DFT results

PET-MAD-S 1.6 (machine-learned potential) predicts that a Si-for-Al substitution (SiAl) in HfNb2Al2 [No. 127] (site fraction 1/12) has a substitution energy of -1.3 eV. OFR2 predicts that a Ge-for-Al substitution (GeAl) (site 2 of 3) in Ga5Al3Sb8 [No. 8] (site fraction 1/6) (remark: doubtful: it includes the strain energy of another functional's geometry) has a substitution energy of 1.2 eV. PBEsol gives Cd substituting for Zn in Zn2Ti3O8 [C2/m] (1 in 4) a substitution energy of 0.8 eV. N12 gives a Ge-for-As substitution (GeAs) (5-fold site) in Ba2Ag4SbAs3 [No. 21] (site fraction 1/9) (remark: doubtful: it includes the strain energy of another functional's geometry) a substitution energy of 0.8 eV. PET-OMat-S (machine-learned potential) predicts that an Au-for-Zn substitution (AuZn) (5-fold site) in Ba2MgZn3Ga4 [No. 21] (site fraction 1/9) has a substitution energy of -0.7 eV. PET-MAD-S 1.6 (machine-learned potential) gives an Al-for-Li substitution (AlLi) in LiNi2P2 [No. 139] (site fraction 1/5) a substitution energy of 1.8 eV. HSE06 predicts that a Li-for-Ag substitution (LiAg) in Ta8Ag [No. 139] (site fraction 1/5) has a substitution energy of 0.7 eV. LDA gives a S-for-O substitution (SO) in tetragonal CuRh2O4 (site fraction 1/16) (remark: doubtful: it includes the strain energy of another functional's geometry) a substitution energy of 1.3 eV.